formula, space group, system, method, remark, surface energy σ [J/m^2]
Rh5Zn, "P4/mmm, #123", "(101) slab, thickness t = 13.1 Å", HSE12s, doubtful: it includes the strain energy of another functional's geometry, 2.30
Hf4C2SiGe, "P-6m2, #187", "(11-20) slab, thickness t = 8.1 Å", PBEsol, -, 2.43
PdAgZn2, "Fm-3m, #225", "(110) slab, thickness t = 8.7 Å", r²SCAN, -, 1.12
Rb2NiBr5, "I4mm, #107", "(100) slab, thickness t = 14.9 Å", MACE-MPA-0 (machine-learned potential), -, 0.08
Ca2Cu3Ge, "P6_3/mmc, #194", "(10-10) slab, thickness t = 13.8 Å", PET-MAD-S 1.6 (machine-learned potential), -, 0.86
Ga3Al2As3Sb2, Cm, "(010) surface, 4.1 Å film", r²SCAN+rVV10, -, 0.65
Cu2HfP2, "P-3m1, #164", "(11-20) slab, thickness t = 9.4 Å", PET-OMAD-S (machine-learned potential), -, 1.28
WAg, "Cmme, #67", "(100) slab, thickness t = 4.7 Å", r²SCAN, -, 1.81
Cu2Sn3, "R-3c, #167", "(0001) slab, thickness t = 7.9 Å", r²SCAN, -, 0.98
Hf3CoGe2, "Pnma, #62", "(100) slab, thickness t = 5.3 Å", r²SCAN+rVV10, -, 2.14
BaAuNiSn2, P4/nmm, "(100) surface, 9.4 Å film", PBEsol, -, 0.82
Sn6SSe5, "C2/m, #12", "(010) slab, thickness t = 6.3 Å", HSE06, doubtful: it includes the strain energy of another functional's geometry, 0.49
chalcopyrite silver indium selenide, "I-42d, #122", "(110) slab, thickness t = 8.6 Å", r²SCAN, -, 0.35
SrRuIrSi2, "I-4m2, #119", "(100) slab, thickness t = 6.2 Å", PBEsol, -, 1.95
Ga6P5As, "P31m, #157", "(10-10) slab, thickness t = 17.4 Å", PBEsol+D3(BJ), doubtful: it includes the strain energy of another functional's geometry, 1.05
TiVO4, "P2_1/m, #11", "(010) slab, thickness t = 11.0 Å", mBEEF, doubtful: it includes the strain energy of another functional's geometry, 0.41
Zr2Ti3Ge4, P21/c, "(010) surface, 10.3 Å film", r²SCAN+D3(BJ)-ATM, doubtful: it includes the strain energy of another functional's geometry, 2.40
URuB4, Cmmm, "(010) surface, 4.7 Å film", r²SCAN, -, 2.92
Th2N2Se, "P-3m1, #164", "(11-20) slab, thickness t = 6.0 Å", PBEsol, -, 1.25
Mg6In2N, Fm-3m, "(111) surface, 5.1 Å film", LDA, doubtful: it includes the strain energy of another functional's geometry, 0.67
AuSn3Sb, "P2_1/c, #14", "(100) slab, thickness t = 9.6 Å", r²SCAN, doubtful: it includes the strain energy of another functional's geometry, 0.35
PbPo, Fm-3m, "(110) surface, 9.3 Å film", PBEsol, -, 0.29
Cs2MgI4, I4/mmm, "(100) surface, 14.5 Å film", HSE06, -, 0.10
KTlCl2, "Fm-3m, #225", "(110) slab, thickness t = 8.0 Å", HSE06, -, 0.16